Task: estimate the optPBE-vdW result for MgIn2Cl4 (space group C2/m, monoclinic).
Answer: formation energy -1.51 eV per atom

Task: estimate the HSE result for HfTa3P4 (space group Pm-3m, cubic).
Answer: longitudinal speed of sound in a polycrystal 5.525 km/s, transverse speed of sound in a polycrystal 3.115 km/s and elastic Debye temperature 407.1 K

Task: estimate the GGA-PBEsol result for In3AlAs4 (space group R3m).
Answer: volume 26.8 Å³ per atom

Task: estimate the r²SCAN result for SnGe12Si3 (space group P3m1, trigonal).
Answer: volume 22.9 Å³ per atom

Task: estimate the PET-OMat-S (machine-learned potential) result for SrZn3 (space group R-3m) (remark: without LO-TO splitting).
Answer: highest zone-center phonon 186 cm⁻¹

Task: estimate the r²SCAN+SOC result for InAl3N3Sb (space group Pm, monoclinic) (fixed InAl3N3As cell).
Answer: density of states within about 0.2 eV of the Fermi level 0.121 states/eV per atom

Q: What does vdW-DF-C09 give for strontium diazenide (space group I4/mmm, tetragonal)?
A: The resistivity times mean free path, ρλ (in the basal plane) is 14.54 10⁻¹⁶ Ω m² and the resistivity times mean free path, ρλ (along c) is 6.965 10⁻¹⁶ Ω m².

Q: What does GW (G₀W₀@HSE06) give for Mg2AlNbO6 (space group Fm-3m, cubic)?
A: The median energy of the optical transitions is 9.880 eV.

Q: What does r²SCAN give for SrNi2B2N (space group I4/mmm)?
A: The resistivity from phonons at 300 K (in the basal plane) is 40.09 μΩ cm, the resistivity from phonons at 300 K (along c) is 49.03 μΩ cm, the electron-phonon coupling constant λ is 1.034 and the electrons' mean free path at 300 K is 3.642 nm.

Q: What does PET-OMat-S (machine-learned potential) give for MgNiO2 (space group Pmmm, orthorhombic) (-1.5% strain applied along the [001] axis)?
A: The highest zone-centre vibration of the computed cell is 546.1 cm⁻¹, the energy relative to the unstrained cell is 1.640 meV/atom and the uniaxial stress, positive in tension is -3.821 GPa.

Task: estimate the HSE result for HgCd3Te4 (space group Pmm2, orthorhombic).
Answer: highest zone-centre vibration of the computed cell 150.5 cm⁻¹

Task: estimate the HISS result for Ta2MoSe4Te2 (space group P3m1, trigonal) (-2.4% strain applied along the [11-20] axis).
Answer: computed band gap 0.00 eV